DFT results

compound  space group  system  method  remark  result
VCo3  Pm-3m  (111) surface, 10.0 Å film  PBEsol  doubtful  DOS within ~0.2 eV of E<sub>F</sub> 1.072 states/eV per atom; spin polarisation near the Fermi level -37.84 %; maximum spin magnetic moment on a single atom 1.153 Bohr magnetons
Ir2NiGe4  C2/m  (110) surface, 10.1 Å film  r2SCAN+rVV10  -  DOS within ~0.2 eV of E<sub>F</sub> 0.438 states/eV per atom
monoclinic Ti<sub>3</sub>VC<sub>2</sub>N<sub>2</sub>(010) slab  Cm, #8  slab thickness = 5.9 Å  HISS  -  DOS within ~0.2 eV of E<sub>F</sub> 0.318 states/eV per atom
TaCo  P63/mmc  (10-10) surface, 4.3 Å film  PBEsol  -  DOS within ~0.2 eV of E<sub>F</sub> 1.481 states/eV per atom; spin polarisation near the Fermi level -0.10 %; maximum spin magnetic moment on a single atom 0.737 Bohr magnetons
tetragonal InAu<sub>2</sub>Sb  P4/mmm, #123  -  PBEsol  -  DOS within ~0.2 eV of E<sub>F</sub> 0.394 states/eV per atom; Fermi velocity averaged over the Fermi surface 10.64 10⁵ m/s
tetragonal YRh<sub>2</sub>B<sub>2</sub>C(100) slab  I4/mmm, #139  slab thickness = 7.5 Å  LDA  -  DOS within ~0.2 eV of E<sub>F</sub> 0.359 states/eV per atom
tetragonal AuCu<sub>2</sub>Zn(100) slab  I4/mmm, #139  slab thickness = 3.8 Å  r2SCAN+SOC  doubtful: the k-mesh, or the interpolation on it, may be too coarse  DOS within ~0.2 eV of E<sub>F</sub> 0.427 states/eV per atom
Sc4GaAlN2  P-6m2  (11-20) surface, 4.8 Å film  LDA  -  DOS within ~0.2 eV of E<sub>F</sub> 0.876 states/eV per atom
orthorhombic TiMo<sub>6</sub>(100) slab  Fmmm, #69  slab thickness = 6.3 Å  HSE06  doubtful  DOS within ~0.2 eV of E<sub>F</sub> 0.737 states/eV per atom
rhombohedral RuNi<sub>2</sub>Cu<sub>2</sub>  R-3m, #166  -  HSE06  -  DOS within ~0.2 eV of E<sub>F</sub> 0.460 states/eV per atom
cubic Se  Pm-3m, #221  -  r2SCAN+D3(BJ)-ATM  -  DOS within ~0.2 eV of E<sub>F</sub> 0.471 states/eV per atom; Fermi velocity averaged over the Fermi surface 16.48 10⁵ m/s
tetragonal TiTa<sub>2</sub>NbC<sub>4</sub>(110) slab  P4/mmm, #123  slab thickness = 11.0 Å  PBEsol  -  DOS within ~0.2 eV of E<sub>F</sub> 0.404 states/eV per atom